At the r2SCAN level, SnSrF$_6$(100) (No. 225) (terminated by F over SrSnF$_4$) shows a surface formation energy of 0.31 J/m2.